Within GAM, Ta2GaC MAX phase [P63/mmc] is found to have a volume per atom of 14.0 A^3/atom.
V3GaN [Cmcm] was studied in r2SCAN+rVV10 (remark: doubtful: it includes the strain energy of another functional's geometry), where its formation energy per atom equals -0.81 eV/atom.
Fe3CoPt2 [P2/m] (-1.2% biaxial strain in the (010) plane) was studied in PET-OMat-S (machine-learned potential), where its volume per atom equals 13.0 A^3/atom.
La₂Se₂HF [#187] was studied in rSCAN, where its harmonic mean of the directional hole effective masses equals 1.001 m₀.
Within WC, HfTaNbN₃ [#156] is found to have a formation energy per atom of -1.61 eV/atom.
Within MACE-MPA-0 (machine-learned potential), Ta₃Ni₄ [#139] is found to have a lowest optical phonon frequency at Γ (imaginary shown as negative) of 71.74 1/cm.
Within r2SCAN, Bi₂RuTiO₆ [#166] (P = 1.5 GPa) is found to have a ΔV/V_0 of -1.252 %.
Within r2SCAN, WCoCu [#107] is found to have a volume per atom of 12.5 A^3/atom.
Within MS-B86bl, TaRu [#123] (P = 4 GPa) is found to have a density of states within about 0.2 eV of the Fermi energy of 0.947 states/eV per atom and an average Fermi velocity of 5.141 10⁵ m/s.
CaZn₂Si₂ [#139] was studied in PBEsol, where its formation energy per atom equals -0.32 eV/atom.
CoAgNi₄Al₈ [#10] was studied in r2SCAN, where its formation energy per atom equals -0.49 eV/atom.
Within HSE06, HgInSbSe [#160] (remark: doubtful: it includes the strain energy of another functional's geometry) is found to have a formation energy per atom of -0.29 eV/atom.